Simulation summary

With HSE06 on r2SCAN geometries, we obtain for an O atom (bonded to 2 In and 1 Ga; 3.75 Å from the defect) at interstitial H (charge -1; as a hydroxyl; nearest metals In at 2.4 Å, In at 2.5 Å, In at 2.5 Å, In at 2.6 Å and In at 3.1 Å) in amorphous In-Ga-Zn oxide (In:Ga:Zn = 10:1:1) (remark: such values missed their lab check; a learned potential made the glass; it may ionize in a larger cell; metals trap two of the electrons, and in HSE06 such forms are almost never as stable as charge +1; includes a lasting rearrangement of the glass) a ¹⁷O C_Q of 5.32 MHz. With r²SCAN, we obtain for the 12 O atoms (those within 4 Å of the defect) at an O vacancy (charge 0; the missing O was bonded to 2 In and 2 Zn; nearest metals Zn at 1.7 Å, In at 1.8 Å, In at 2.0 Å, Zn at 2.4 Å and Zn at 3.1 Å) in a-InGaZnO (In:Ga:Zn = 5:1:6) (remark: not checked against measurements; a learned potential made the glass) a mean initial-state ΔE$_B$(O 1s) relative to the same atoms with no defect of -0.01 eV. With r2SCAN + defect scattering theory, we obtain for an Ar$_{Ag}$ center in Ag (Fm$\bar{3}$m, cubic) a Δρ$_0$/c in the dilute limit of 5.33 μΩ cm per at.%. Calculations on the (9 $\bar{1}$ 1) facet of TiN (Fm$\bar{3}$m, cubic) (unreconstructed, vicinal to (100), second lowest-energy edge termination in PBEsol at midway chemical potentials, whose least coordinated atom is Ti with 3 neighbours, with 0.5 fewer N atoms per period than the crystal and its terraces would have) with r2SCAN+rVV10 on rescaled PBEsol geometries (remark: not checked against measurements; run without spin, though a magnetic state lies lower) yield a work function of 3.2 eV. Calculations on the Al$_2$O$_3$ (0001) surface (R$\bar{3}$c, rhombohedral) (corundum-type structure, 17.3 Å slab, relaxed in the 1×1 cell, cut between atomic planes 0.48 Å apart, with Al outermost on both sides) with r²SCAN (remark: may be a surface state) yield a binding energy of the highest occupied state relative to the vacuum level of 6.64 eV. With GGA-PBEsol, we obtain for Hf$_{0.5}$Zr$_{0.5}$O$_2$:(Sc,Ta) in the polar Pca2₁ phase, on 12.5% and 12.5% of cation sites respectively (stress-free, one quasi-random Hf12Zr12Sc4Ta4O64 cell, single domain, axis 1 the long one and 3 along the polarization as counted from fluorite) (remark: not checked against measurements) a piezoelectric constant e$_{33}$ of -1.44 C/m2, a piezoelectric constant e$_{31}$ of -1.88 C/m2, a piezoelectric constant e$_{32}$ of -1.64 C/m2, a piezoelectric constant e$_{15}$ of -0.33 C/m2 and a piezoelectric constant e$_{24}$ of 0.70 C/m2. With r²SCAN, we obtain for N on O's site in amorphous InGaZnO4 of low density (5.24 g/cm³) (at an O site originally bonded to Ga at 1.84 Å, Ga at 1.84 Å, Zn at 2.04 Å, Fermi level at the conduction band minimum, against ½N2 and ½O2) (remark: a learned potential made the glass; not checked against measurements, and a related check on crystals missed; a single hole may be bound too weakly; one site in one model) a charged-state formation energy (q = 0) of 4.32 eV. Calculations on loss of one H atom from adsorbed CH$_3$CH$_2$CH$_2$C to the surface, forming CH$_3$CH$_2$CHC* and H*, on Si-terminated NbSi$_2$(10$\bar{1}$2) with RPBE//rev-vdW-DF2 (remark: not checked against measurements) yield a reaction energy E$_{rxn}$, non-interacting separate adsorbates of 0.23 eV. Calculations on the TaF₅···(CH₃)₂NNH₂ reactant complex on the gas-phase protonolysis pathway to Ta(CH₃N(CH₃)NH)F₄ + HF (singlet state) with ωB97X-D3(BJ) yield an entropy minus the summed entropies of the isolated reactants, all at 1 bar and 298 K of -184.3 J/(mol K) and a Hirshfeld charge of the first reactant fragment of -0.28 e. With ωB97M-V/C-PCM//B3LYP-D4, we obtain for the aqueous cleavage of the Ge-H bond of Ge(SiH3)2F-H (a cluster model of SiGe) by water (3 further explicit waters, in pure water, associative path) (remark: this method missed its lab check; the change with temperature is unreliable; ωB97M-V's barriers for Ge and SiGe are far above those from measured etch rates) a log10 of the per-bond transition state theory rate in s⁻¹ at 80 °C in pure H2O of -9.9 and a log10 of the per-bond transition state theory rate in s⁻¹ at 160 °C in pure H2O of -7.2. With ωB97M-V/SMD//B3LYP-D4 with no outer waters, we obtain for the aqueous conversion of [Ni(NH3)3(OH)(H2O)2]⁺ (octahedral, triplet) to [Ni(NH3)3(OH)]⁺ (square planar, singlet) (balanced by liquid water) (remark: not checked against measurements) a standard-state Gibbs free energy change (25 °C) of 24.3 kJ mol⁻¹. With PBE0-D3(BJ)//ωB97X-D3(BJ), we obtain for the dissociation of SnH$_2$F$_2$ into SnH$_2$F and F in the gas phase (remark: not checked against measurements) a bond strength (BDE, 0 K) of 4.89 eV. Calculations on the reaction Al(dmap)(CH3)* → Al(dmap)* + CH3* on Cu(111) (dmap: 1-dimethylamino-2-propoxide) with optB88-vdW//rev-vdW-DF2 (remark: the same calculation in rev-vdW-DF2 missed its lab check) yield an activation energy (E$_a$) relative to the adsorbed reactant state of 0.79 eV. Calculations on shear displacement of 1/2[110] across the (001) slip plane in Al (Fm$\bar{3}$m, cubic) with LDA on r2SCAN geometries (remark: not checked against measurements) yield an unstable SFE with out-of-plane relaxation only of 375 mJ/m². Calculations on a Cu$_{Hf}$ center in monoclinic HfO$_2$ (P2$_1$/c, monoclinic) (net spin 2 μB at charge -1 and 1 μB at charge -2, in a metastable form at charge -1) with DD-r2SCAN (remark: such values missed their lab check) yield a PL FWHM (0 K, electron capture, initial charge -1) of 0.57 eV. Calculations on a C atom (bonded to 3 H and C; C-C 1.51 Å) of intact adsorbed AlMe2(OiPr) on amorphous SiO2 with 4.1 Si-CH3 per nm² (coverage 0.69 per nm²) with r2SCAN on r2SCAN+rVV10 geometries (remark: one small patch, and a learned potential made the glass) yield a Bader effective charge of carbon in the ground state of 0.06 e, a Bader charge on core-ionised C, counting the hole's positive charge of -1.13 e and an adsorbate's uptake of Bader electrons in response to core ionisation (overstates the charge transfer) of 0.10. Calculations on Ruddlesden-Popper Sr3Ti2O7 with 2 La for Sr and 2 Sc for Ti in 2 formula units (lowest arrangement found, stress-free, space group P-1, the ideal Ruddlesden-Popper cell's axes a ≤ b) with r2SCAN+rVV10 (remark: not checked against measurements) yield a lattice constant a of 3.978 Å, a unit cell parameter b of 3.986 Å, a c-axis lattice constant of 20.337 Å, a V$_f$.u. of 161.20 Å3, a mean angle subtended at a shared anion by adjacent octahedral cations of 168.0 degrees and a maximum lattice angle deviation from 90° of 0.3 degrees. With r²SCAN, we obtain for an O atom (bonded to 3 In and 1 Ga at 1.86 to 2.30 Å) in indium gallium oxide (amorphous, 3 In per 1 Ga) (defect-free, quenched sample 4) (remark: such values missed their lab check; a learned potential made the glass) a ¹⁷O C_Q of -2.29 MHz and an electric-field-gradient (EFG) asymmetry η of 0.20. Calculations on vacancy-mediated aluminum diffusion in IrO$_2$ (P4$_2$/mnm, tetragonal) (on Ir's site, paired with a vacancy of Ir) with PBEsol on r2SCAN geometries (remark: not checked against measurements) yield a solute–vacancy binding energy (positive = attractive) of -0.03 eV. Calculations on the reaction Al(CH2CHCH2)I* → AlI* + CH2CHCH2* on Al/Co-terminated CoAl(110) with rev-vdW-DF2 (remark: this method puts whole depositions too far uphill) yield a reaction energy E$_{rxn}$, non-interacting separate adsorbates of -0.15 eV. Calculations on SiH$_2$OC(CH$_3$)(CHC(CH$_3$)(O))/Ir(111) with rev-vdW-DF2 (remark: a pose with a barely broken bond is lower; some starts fell apart, so it may be short-lived) yield a shortest O–Ir bond length between adsorbate and surface of 2.12 Å, a shortest C–Ir bond length between adsorbate and surface of 2.13 Å, a shortest Si–Ir bond length between adsorbate and surface of 2.38 Å, a longest intra-adsorbate C-C bond length of 1.54 Å, a maximum C-O bond length within the adsorbate of 1.48 Å and an O–Si bond length in the adsorbate of 1.78 Å. Calculations on dissociative electron ionization of gaseous Mg(allyl) to Mg⁺, an allyl radical and 2 electrons with CCSD(T)//ωB97X-D3(BJ) (remark: not checked against measurements) yield a thermodynamic threshold energy at 0 K of 8.20 eV. With r2SCAN (VASP), we obtain for Si_C at the (111) intrinsic stacking fault in C (Fd$\bar{3}$m, cubic) (charge 0) a Bader charge of Si at the site nearest the fault plane of 2.9 e, a minimum Si–C separation for the site nearest the fault plane of 1.728 Å, a distance of the Si atom from its nominal position when occupying the site nearest the fault plane of 0.00 Å, a net atomic charge of Si from Bader analysis, far from the fault of 2.9 e, a distance from Si to its nearest C neighbor in the bulk-like region far from the fault of 1.722 Å and an off-center displacement of Si far from the fault of 0.00 Å. Calculations on an In atom (neighbours O at 2.09, 2.12, 2.21, 2.23 and 2.26 Å; H at 2.04 Å; nearest metal Ga at 3.01 Å; 2.04 Å from the defect) at interstitial H (charge 0; as H on metal; nearest metals Zn at 1.8 Å, In at 2.0 Å, Zn at 3.1 Å, In at 3.1 Å and Zn at 3.1 Å) in a-InGaZnO (In:Ga:Zn = 4:2:3) with r²SCAN (remark: a learned potential made the glass; the structure isn't a minimum in HSE06; this method's Ga and In couplings were 30 to 70% too small in two measured radicals; the isotropic part lacks core polarization; this form is never the stable one in HSE06) yield an isotropic hyperfine parameter a for In-115 of -55.0 MHz, a ¹¹⁵In HFCC (smallest-magnitude principal component) of -4.0 MHz, a middle eigenvalue of the In-115 hyperfine matrix (ordered by magnitude) of -78.0 MHz and a largest-magnitude principal value of the ¹¹⁵In hyperfine tensor of -82.0 MHz. With HSE, we obtain for O vacancy near the amorphous HfO$_2$/amorphous InGaZn$_4$O$_7$ interface (1.8 Å into the amorphous InGaZn4O7 from interface 1, at a site bonded to 1 Ga + 1 In + 2 Zn) (remark: one site in one model; one charge is only metastable; the glass itself may hold the carrier; not converged with the cell's size; a lower structure may be missing; this method missed its lab check) a +2/0 trap level above the valence band edge of amorphous InGaZn$_4$O$_7$ of 3.05 eV, a trap depth below the conduction band of amorphous InGaZn$_4$O$_7$, +2/0 transition of -0.58 eV, a +2/0 trap level above the valence band edge of amorphous HfO$_2$ of 2.75 eV and a trap depth below the conduction band of amorphous HfO$_2$, +2/0 transition of 2.80 eV. Calculations on interstitial Cu atom at an intrinsic stacking fault (ISF) on (111) in AlP (F$\bar{4}$3m, cubic) (charge +1) with HSE06 on r2SCAN geometries (VASP) (remark: not checked against measurements; uncertain by about 0.005 eV from the potential step across the fault) yield a minimum segregation energy over sites in the planar fault, for the side of the polar fault on which the defect has the lower energy, negative if bound to the fault of 0.262 eV and a minimum segregation energy over sites near the planar fault, for the side of the polar fault on which the defect has the lower energy, negative if bound to the fault of -0.003 eV. Calculations on a free-standing (010) film of 3 cation layers cut from monoclinic (P21/c) ZrO2 (bare) with r2SCAN+rVV10 (remark: not checked against measurements; it may have no barrier to the lower form; only metastable) yield a σ$_{surf}$ along the 5.13 Å cell vector (tension-positive convention) of 0.91 N/m, a surface stress in the in-plane direction orthogonal to the 5.13 Å edge of the surface cell (positive values tensile) of 0.29 N/m and a magnitude of the shear component of the surface stress along the 5.13 Å axis of 0.76 N/m. With r²SCAN, we obtain for Nb at the Σ13 symmetric tilt grain boundary of bcc Mo with boundary plane (431) and tilt axis [$\bar{1}$11] (substituting for Mo 1.7 Å from the boundary plane, one solute atom per 1.01 nm²) (remark: this method missed its lab check) a ΔE$_{seg}$ (bulk Mo substitutional reference, negative = exothermic segregation) of 0.09 eV. With r2SCAN+rVV10//rev-vdW-DF2, we obtain for the reaction RuCp2* → Ru(cyclo[CCHCHCHCH])(Cp)* + H* on Ru(0001) precovered with 1.3 (Cp) per nm² (1.59 nm² cell) (remark: the same calculation in rev-vdW-DF2 missed its lab check on clean surfaces' barriers; it binds differently on the clean surface; the top lies below the separated reactants or products) a difference in gas-referenced transition-state energy between the covered and clean surfaces (covered − clean) of 0.27 eV. With PBEsol + harmonic transition-state theory on rescaled r2SCAN geometries and vibrations, we obtain for interstitial carbon diffusion in NiAl (Pm$\bar{3}$m, cubic) (under 1 bar each of CH4 and H2, as if the solution stayed dilute and no compound formed) (remark: not checked against measurements) a base-10 logarithm of the permeability in atoms per meter per second at 100 °C of -30.2, a base-10 logarithm of the permeability in atoms per meter per second at 400 °C of -4.4 and a base-10 logarithm of the permeability in atoms per meter per second at 800 °C of 7.9. With rev-vdW-DF2, we obtain for Ir(cyclo[CCHCHCHCH])(C2H4)2 adsorbed on Si-terminated IrSi(011) (axes b < a < c) a shortest Ir–Si bond length between adsorbate and surface of 2.42 Å, a minimum Ir(ads)-Ir(surf) bond distance of 2.72 Å, a shortest C–Si bond length between adsorbate and surface of 1.91 Å, a shortest C–Ir bond length between adsorbate and surface of 2.17 Å, a maximum Ir-C bond length within the adsorbate of 2.15 Å and a longest intra-adsorbate C-C bond length of 1.54 Å. With DD-PBE0, we obtain for one N atom replacing one O atom in amorphous In-Ga-Zn oxide (In:Ga:Zn atomic ratio 1:1:4) (at an O site originally bonded to Ga at 1.82 Å, Zn at 1.89 Å, Zn at 1.92 Å) (remark: a learned potential made the glass; not checked against measurements, and a related check on crystals missed; a single hole may be bound too weakly; one site in one model) an effective electron–electron correlation energy U of 1.93 eV.